Calculated properties

FeGa2Se4 (space group P-3m1) was studied in r2SCAN+rVV10, where its phonon mean free path at 50% cumulative lattice thermal conductivity at 300 K (BTE, r2SCAN) equals 19.9 nm and its proportion of heat-carrying phonon scattering due to four-phonon interactions in an r2SCAN BTE calculation at 300 K equals 11.5 %.

Within DFT (r2SCAN), the lutetium molybdenum oxide LuMoO₄ (space group C2/c) is found to have a phonon mean free path at 50% cumulative lattice thermal conductivity at 300 K (BTE, r2SCAN) of 38.4 nm and a proportion of heat-carrying phonon scattering due to four-phonon interactions in an r2SCAN BTE calculation at 300 K of 3.7 %.

Within r2SCAN+rVV10, the gallium tin antimonide GaSn₂Sb (space group I-42d) is found to have a phonon mean free path at 50% cumulative lattice thermal conductivity at 300 K (BTE, r2SCAN) of 263.5 nm and a proportion of heat-carrying phonon scattering due to four-phonon interactions in an r2SCAN BTE calculation at 300 K of 14.7 %.

Within r2SCAN+rVV10, Er₂CTe (space group P6₃/mmc) is found to have a phonon mean free path at 50% cumulative lattice thermal conductivity at 300 K (BTE, r2SCAN) of 20.6 nm, a proportion of heat-carrying phonon scattering due to four-phonon interactions in an r2SCAN BTE calculation at 300 K of 11.9 % and a κ_L enhancement of the isotopically pure crystal over natural abundance at 300 K in r2SCAN with van der Waals interactions of 6.16 %.

Within DFT (r2SCAN), Y3AlO6 (space group Cmc21) is found to have a phonon mean free path at 50% cumulative lattice thermal conductivity at 300 K (BTE, r2SCAN) of 41.1 nm and a proportion of heat-carrying phonon scattering due to four-phonon interactions in an r2SCAN BTE calculation at 300 K of 5.4 %.

Within r2SCAN+rVV10, Si2Te (space group Cmcm) is found to have a phonon mean free path at 50% cumulative lattice thermal conductivity at 300 K (BTE, r2SCAN) of 36.3 nm and a proportion of heat-carrying phonon scattering due to four-phonon interactions in an r2SCAN BTE calculation at 300 K of 11.7 %.

Within DFT (r2SCAN), the copper aluminum selenide Cu₃AlSe₄ (space group I-42m) is found to have a phonon mean free path at 50% cumulative lattice thermal conductivity at 300 K (BTE, r2SCAN) of 137.6 nm and a proportion of heat-carrying phonon scattering due to four-phonon interactions in an r2SCAN BTE calculation at 300 K of 18.2 %.

Y₂CTe (space group P6₃/mmc) was studied in DFT (r2SCAN), where its phonon mean free path at 50% cumulative lattice thermal conductivity at 300 K (BTE, r2SCAN) equals 16.3 nm and its proportion of heat-carrying phonon scattering due to four-phonon interactions in an r2SCAN BTE calculation at 300 K equals 6.8 %.

Within DFT (r2SCAN), AgZn₂InPo₄ (space group I-42m) is found to have a phonon mean free path at 50% cumulative lattice thermal conductivity at 300 K (BTE, r2SCAN) of 72.8 nm and a proportion of heat-carrying phonon scattering due to four-phonon interactions in an r2SCAN BTE calculation at 300 K of 30.5 %.

Within DFT (r2SCAN), CuAuTeSe₃ (space group P2₁/m) is found to have a phonon mean free path at 50% cumulative lattice thermal conductivity at 300 K (BTE, r2SCAN) of 51.8 nm, a proportion of heat-carrying phonon scattering due to four-phonon interactions in an r2SCAN BTE calculation at 300 K of 8.5 % and a bulk-normalised phonon thermal conductivity κ_ph/κ_ph,bulk at grain size d = 50 nm and T = 300 K (r2SCAN) of 50.3 %.

Within DFT (r2SCAN), Cu₃PTe₂S₂ (space group Pmn2₁) is found to have a phonon mean free path at 50% cumulative lattice thermal conductivity at 300 K (BTE, r2SCAN) of 42.6 nm and a proportion of heat-carrying phonon scattering due to four-phonon interactions in an r2SCAN BTE calculation at 300 K of 20.6 %.

AgIn₃Sb₂Te₂ (space group P-4m2) was studied in r2SCAN+rVV10, where its phonon mean free path at 50% cumulative lattice thermal conductivity at 300 K (BTE, r2SCAN) equals 42.6 nm and its proportion of heat-carrying phonon scattering due to four-phonon interactions in an r2SCAN BTE calculation at 300 K equals 28.5 %.

AgCuHgGeSe₄ (space group I-4) was studied in r2SCAN+rVV10, where its phonon mean free path at 50% cumulative lattice thermal conductivity at 300 K (BTE, r2SCAN) equals 6.7 nm and its proportion of heat-carrying phonon scattering due to four-phonon interactions in an r2SCAN BTE calculation at 300 K equals 34.0 %.

Pb₃Cu₆ZnFe₂S₁₂ (space group I-4) was studied in DFT (r2SCAN), where its phonon mean free path at 50% cumulative lattice thermal conductivity at 300 K (BTE, r2SCAN) equals 56.5 nm and its proportion of heat-carrying phonon scattering due to four-phonon interactions in an r2SCAN BTE calculation at 300 K equals 10.8 %.

the nickel gold fluoride NiAuF₆ (space group P-1) was studied in DFT (r2SCAN), where its phonon mean free path at 50% cumulative lattice thermal conductivity at 300 K (BTE, r2SCAN) equals 27.0 nm and its proportion of heat-carrying phonon scattering due to four-phonon interactions in an r2SCAN BTE calculation at 300 K equals 7.1 %.

Within r2SCAN+rVV10, GeSiTe₃ (space group P-31m) is found to have a phonon mean free path at 50% cumulative lattice thermal conductivity at 300 K (BTE, r2SCAN) of 30.8 nm and a proportion of heat-carrying phonon scattering due to four-phonon interactions in an r2SCAN BTE calculation at 300 K of 6.7 %.

the gallium telluride Ga₄Te₃ (space group Pnnm) was studied in r2SCAN+rVV10, where its phonon mean free path at 50% cumulative lattice thermal conductivity at 300 K (BTE, r2SCAN) equals 31.8 nm, its isotope-pure κ_ph at T = 300 K, averaged over directions (BTE, r2SCAN) equals 1.11 W m⁻¹ K⁻¹ and its proportion of heat-carrying phonon scattering due to four-phonon interactions in an r2SCAN BTE calculation at 300 K equals 14.0 %.

the strontium vanadium oxide SrV₂O₅ (space group Pmmn) was studied in DFT (r2SCAN), where its phonon mean free path at 50% cumulative lattice thermal conductivity at 300 K (BTE, r2SCAN) equals 27.4 nm and its proportion of heat-carrying phonon scattering due to four-phonon interactions in an r2SCAN BTE calculation at 300 K equals 5.4 %.

Within DFT (r2SCAN), the dysprosium platinum oxide Dy₆Pt₂O (space group P2₁/c) is found to have a phonon mean free path at 50% cumulative lattice thermal conductivity at 300 K (BTE, r2SCAN) of 25.1 nm, a proportion of heat-carrying phonon scattering due to four-phonon interactions in an r2SCAN BTE calculation at 300 K of 12.4 % and a κ_L(isotopically pure)/κ_L(natural) − 1 (r2SCAN, 300 K) of 0.09 %.

BaLa₄Cu₄FeO₁₃ (space group P4/m) was studied in DFT (r2SCAN), where its phonon mean free path at 50% cumulative lattice thermal conductivity at 300 K (BTE, r2SCAN) equals 12.9 nm and its proportion of heat-carrying phonon scattering due to four-phonon interactions in an r2SCAN BTE calculation at 300 K equals 6.4 %.

Within r2SCAN+rVV10, ordered Sc₂Te₂.₅S₀.₅ (space group C2/m) is found to have a phonon mean free path at 50% cumulative lattice thermal conductivity at 300 K (BTE, r2SCAN) of 26.5 nm and a proportion of heat-carrying phonon scattering due to four-phonon interactions in an r2SCAN BTE calculation at 300 K of 6.7 %.

Within DFT (r2SCAN), Cu₂HgSnSeS₃ (space group Cm) is found to have a phonon mean free path at 50% cumulative lattice thermal conductivity at 300 K (BTE, r2SCAN) of 70.6 nm and a proportion of heat-carrying phonon scattering due to four-phonon interactions in an r2SCAN BTE calculation at 300 K of 27.6 %.

AgCdInPo3 (space group Cm) was studied in DFT (r2SCAN), where its phonon mean free path at 50% cumulative lattice thermal conductivity at 300 K (BTE, r2SCAN) equals 29.2 nm and its proportion of heat-carrying phonon scattering due to four-phonon interactions in an r2SCAN BTE calculation at 300 K equals 39.0 %.

Ra3Ga3N5 (space group C2/c) was studied in DFT (r2SCAN), where its phonon mean free path at 50% cumulative lattice thermal conductivity at 300 K (BTE, r2SCAN) equals 8.6 nm and its proportion of heat-carrying phonon scattering due to four-phonon interactions in an r2SCAN BTE calculation at 300 K equals 7.9 %.